NaAuS [#70]
functional: r2SCAN+rVV10
shear modulus of elasticity: 9 GPa
Young modulus: 26 GPa

PbZn4HfO8 [#12]
functional: r²SCAN
shear modulus of elasticity: 58 GPa
Young modulus: 154 GPa